| compound | symmetry | theory | remark | result |
|---|---|---|---|---|
| tetragonal Sn₄MnMg | I4/mcm, no. 140 | DFT-r2SCAN | - | mean atoms-in-molecules (AIM) basin volume for Mg 6.8 Å³; mean atoms-in-molecules (AIM) basin volume for Mn 15.9 Å³; mean atoms-in-molecules (AIM) basin volume for Sn 29.0 Å³ |
| monoclinic Pd₃ZnRb₂F₁₂ | C2/m, no. 12 | DFT-r2SCAN | - | largest sphere-integrated spin magnetisation 0.96 Bohr magnetons |
| monoclinic C₄H₁₆Cl₄CuN₆ | C2/c, no. 15 | r2SCAN+rVV10 shifted to the HSE06 gap | - | n∞ 1.68; electronic part of the relative permittivity (εel) 2.81; optical constant n at 589 nm 1.72; static electronic birefringence 0.141; birefringence (λ = 589 nm) 0.187; Abbe number Vd 13 |
| C22H23ClN2O3 | P1 | r2SCAN+SOC | - | valence-band spin-splitting energy 0.00 meV; CB spin splitting 0.00 meV |
| tetragonal K₂TeI₂Cl₄ | I4/m, no. 87 | r2SCAN+rVV10 | - | DOS-weighted average of E − E_VBM over occupied I 5p states -1.39 eV; per-atom electron population of the occupied Cl(3p) states 5.5; DOS-weighted average of E − E_VBM over occupied Cl 3p states -2.45 eV |
| orthorhombic Al₃CsP₆O₂₀ | Aea2, no. 41 | DFT-r2SCAN | - | crystal density 2.92 g cm⁻³ |
| tetragonal Ag₅YLa₄ | P4/mmm, no. 123 | DFT-r2SCAN | metallic, and in good metals electrons carry most of the heat | K/G 2.97; longitudinal elastic wave velocity (vl) 3.38 km/s; transverse acoustic velocity 1.63 km/s; mean sound velocity vm 1.83 km/s; Debye temperature (ΘD) 182 K; κL,min 0.41 W m⁻¹ K⁻¹ |
| orthorhombic CrSr₂N₃ | Cmcm, no. 63 | DFT-r2SCAN | - | second-order elastic constant C44 61.6 GPa; second-order elastic constant C55 48.0 GPa; second-order elastic constant C66 26.1 GPa |